r2SCAN gives W5Ge3 [I4/mcm, #140] a net magnetization of 0.00 μB per atom.
PBE gives CsTlSe [Pnma, #62] a net magnetization of 0.00 μB per atom.
r2SCAN gives ThCuAl [P6_3mc, #186] a net magnetization of 0.00 μB per atom.
r2SCAN gives Lu8Te [P-62m, #189] a net magnetization of 0.00 μB per atom.
r2SCAN gives Na2LiGa [Fm-3m, #225] a net magnetization of 0.00 μB per atom.
r2SCAN+U gives Mn2TiO4(OH)2 [C2/m] a net magnetization of 0.00 μB per atom.
r2SCAN predicts that Sc2Fe3Ge [P6_3/mmc, #194] has a net magnetization of 0.00 μB per atom.
PBE predicts that hydrogen silsesquioxane [I2_13, #199] has a net magnetization of 0.00 μB per atom.